{"compound": "Au2HgIn2Sn", "space_group": "R3m", "method": "r2SCAN", "density [g/cm³]": 10.84, "energy above competing phases [meV/atom]": 17, "cohesive energy [eV/atom]": 2.74, "states at Fermi level [per eV per atom]": 0.33}
{"compound": "UBC", "space_group": "Pnma", "system": "compare: structure", "method": "RPBE", "volume in RPBE [Å³ per atom]": 12.02, "formation energy in RPBE [eV per atom]": -0.433, "largest moment on an atom in RPBE [μB]": 0.36}
{"compound": "pyrite-type MnSe2", "space_group": "Pa-3", "method": "r2SCAN+rVV10", "density [g/cm³]": 5.48, "energy above competing phases [meV/atom]": 50, "cohesive energy [eV/atom]": 3.59}
{"compound": "ClFO2", "space_group": "Cm", "method": "HSE06+D3", "calculated least direct gap [eV]": 5.24, "density [g/cm³]": 2.00}
{"compound": "C15 LaPt2", "method": "PBE", "density [g/cm³]": 14.45, "energy above competing phases [meV/atom]": 2, "cohesive energy [eV/atom]": 6.17, "states at Fermi level [per eV per atom]": 0.31}
{"compound": "Y3Pd3Tl2Bi", "space_group": "Amm2", "method": "r2SCAN", "density [g/cm³]": 9.89, "energy above competing phases [meV/atom]": 58, "cohesive energy [eV/atom]": 4.23, "states at Fermi level [per eV per atom]": 0.49}
{"compound": "Cs2MgO8Sn3", "space_group": "R-3m", "method": "r2SCAN", "shear modulus [GPa]": 31, "Young's modulus [GPa]": 81}
{"compound": "Fe2GaMn", "space_group": "P4/mmm", "system": "ISPIN = 1", "method": "r2SCAN", "bulk modulus [GPa]": 254}